## Cu + Ba system (two neutral atoms in free space), most stable electronic state found
scalar-relativistic r²SCAN results
highest occupied molecular orbital (HOMO) energy at r = 1.3 Å: -2.75 eV
highest occupied molecular orbital (HOMO) energy at r = 1.4 Å: -2.73 eV
highest occupied molecular orbital (HOMO) energy at r = 1.5 Å: -2.68 eV
highest occupied molecular orbital (HOMO) energy at r = 1.6 Å: -2.60 eV
highest occupied molecular orbital (HOMO) energy at r = 1.8 Å: -2.39 eV
highest occupied molecular orbital (HOMO) energy at r = 2 Å: -2.17 eV

## Si + K system (two neutral atoms in free space), most stable electronic state found
scalar-relativistic r²SCAN results
highest occupied molecular orbital (HOMO) energy at r = 0.45 Å: -6.69 eV
highest occupied molecular orbital (HOMO) energy at r = 0.5 Å: -6.18 eV
highest occupied molecular orbital (HOMO) energy at r = 0.6 Å: -4.21 eV
highest occupied molecular orbital (HOMO) energy at r = 0.7 Å: -2.90 eV
highest occupied molecular orbital (HOMO) energy at r = 0.8 Å: -3.16 eV
highest occupied molecular orbital (HOMO) energy at r = 0.9 Å: -3.35 eV

## an isolated pair of neutral B and V atoms, lowest electronic state found
scalar-relativistic r²SCAN results
highest occupied molecular orbital (HOMO) energy at r = 0.1 Å: -2.48 eV
highest occupied molecular orbital (HOMO) energy at r = 0.125 Å: -4.70 eV
highest occupied molecular orbital (HOMO) energy at r = 0.15 Å: -4.74 eV
highest occupied molecular orbital (HOMO) energy at r = 0.2 Å: -4.80 eV
highest occupied molecular orbital (HOMO) energy at r = 0.25 Å: -4.81 eV
highest occupied molecular orbital (HOMO) energy at r = 0.3 Å: -4.82 eV

## an isolated pair of neutral Be and Xe atoms, lowest electronic state found
scalar-relativistic r²SCAN results
highest occupied molecular orbital (HOMO) energy at r = 0.9 Å: -2.52 eV
highest occupied molecular orbital (HOMO) energy at r = 1 Å: -2.47 eV
highest occupied molecular orbital (HOMO) energy at r = 1.1 Å: -2.43 eV
highest occupied molecular orbital (HOMO) energy at r = 1.2 Å: -3.21 eV
highest occupied molecular orbital (HOMO) energy at r = 1.3 Å: -3.23 eV
highest occupied molecular orbital (HOMO) energy at r = 1.4 Å: -3.24 eV